Computed values

r²SCAN+rVV10 gives the band of the O-C stretch of CH3 bonded to O (mixed with the skeletal bend at Si bonded to C and three O; 2 modes per cell) at the reacting site after the step O-H* + Si(nPr)(OMe)3 → O-Si(nPr)(OMe)2* + MeOH on α-cristobalite SiO2(101) with 4.9 single silanols per nm² (1.6 nm² cell) (remark: not checked against measurements; the product may have lower forms) a surface-normal component of the infrared intensity per cell of 190 km/mol.
r²SCAN+rVV10 gives the band of the Si-Cl stretch of Cl bonded to Si (mixed with the motion of the slab's own bonds; one mode per cell) at the reacting site after the step Si-H* + HfCl4 → Si-Cl* + HfHCl3 on Si(100)-(2×1) with the dangling bond of each dimer atom saturated by H (slab model with a cell area of 1.2 nm²) (remark: not checked against measurements; this method's intensities are noisy on Si and Ge, and weak ones by twofold or more; the product may have lower forms) a surface-normal component of the infrared intensity per cell of 26 km/mol.
GGA-PBEsol predicts that the band of the antisymmetric C-H stretch of CH3 bonded to C (2 modes per cell) at the reacting site after the step EtSH → SEt* + H* (EtSH dissociates at a bond to H) on clean Ru(0001) surface (slab model with a cell area of 1.0 nm²) (remark: not checked against measurements; the product may have lower forms) has a surface-normal component of the infrared intensity per cell of 2.3 km/mol.
GGA-PBEsol gives the band of the antisymmetric Pt-O stretch of O bonded to three Pt (8 modes per cell) on Pt(111), with a quarter layer of O in fcc hollows (2×2) (slab model with a cell area of 1.1 nm²) (remark: not checked against measurements) a surface-normal component of the infrared intensity per cell of 0.0 km/mol.
rev-vdW-DF2 gives the band of the scissor of NH2 bonded to Si (9 modes per cell) on β-Si₃N₄(0001) (NH₂: 6.0 nm⁻², NH: 6.0 nm⁻²) (slab model with a cell area of 1.5 nm²) (remark: not checked against measurements) a surface-normal component of the infrared intensity per cell of 270 km/mol.
rev-vdW-DF2 predicts that the band of the rock of GeH3 bonded to Si (mixed with the motion of the slab's own bonds; 2 modes per cell) at the reacting site after the step GeH4(g) → GeH3* + H* (at the two atoms of one dimer (bare Si and bare Si)) on clean Si0.5Ge0.5(001)-2×1 (slab model with a cell area of 2.5 nm²) (remark: not checked against measurements; the product may have lower forms) has a surface-normal component of the infrared intensity per cell of 1.0 km/mol.
GGA-PBEsol gives the band of the O-H stretch of weakly hydrogen-bonded OH bonded to two Zr (one mode per cell) at the reacting site after the step O-H* + HfCl4 → O-HfCl3* + HCl on hydroxylated m-ZrO₂(1̄11) surface at a bridging OH coverage of 4.5 nm⁻² (slab model with a cell area of 1.3 nm²) (remark: not checked against measurements; the product may have lower forms; rough, from few k-points) an IR band intensity per simulation cell (sum over both field directions parallel to the surface) of 550 km/mol.
rev-vdW-DF2 gives the band of the antisymmetric Hf-O stretch of OH bonded to two Hf (mixed with the skeletal bend at Hf bonded to N and six O; 4 modes per cell) on aminated monoclinic HfO2(001), with 3.8 bridging NH2 and 3.8 bridging OH per nm² (1.1 nm² cell) (remark: not checked against measurements; less sure, as it couples to atoms that were held) a surface-normal component of the infrared intensity per cell of 2.9 km/mol.
rev-vdW-DF2 predicts that the band of the in-plane vibration of H bonded to three W (mixed with the up-and-down vibration of H bonded to three W; the higher in wavenumber of 2 such; 2 modes per cell) at the reacting site after the step H2 → H* + H* (H2 dissociates at a bond to H) on bare W(110) (1.1 nm² cell) (remark: not checked against measurements; the product may have lower forms) has a surface-normal component of the infrared intensity per cell of 0.0 km/mol.
GGA-PBEsol predicts that the band of the bend of SiH bonded to three C (2 modes per cell) at the reacting site before the step SiH3(g) + H* → SiH4(g) (at a surface Si atom) on H-covered 4H-SiC(0001) (slab model with a cell area of 1.0 nm²) (remark: not checked against measurements; less sure, as it couples to atoms that were held; rough, from few k-points) has an IR band intensity per simulation cell (sum over both field directions parallel to the surface) of 710 km/mol.
GGA-PBEsol predicts that the band of the Ge-H stretch of GeH bonded to three Ge (9 modes per cell) on H/Ge(111) at 1 ML coverage (one H atop each surface Ge) (slab model with a cell area of 1.2 nm²) (remark: not checked against measurements) has a surface-normal component of the infrared intensity per cell of 190 km/mol.
GGA-PBEsol predicts that the band of the Al-N stretch of NH bonded to Al and Hf (mixed with the motion of the slab's own bonds; one mode per cell) at the reacting site after the step N-H* + Hf(NEtMe)4 → N-Hf(NEtMe)3* + HNEtMe on AlN(101̄0) with 1 ML NH₂ atop surface Al and 1 ML H atop surface N (one per site) (slab model with a cell area of 0.9 nm²) (remark: not checked against measurements; the product may have lower forms) has a surface-normal component of the infrared intensity per cell of 36 km/mol.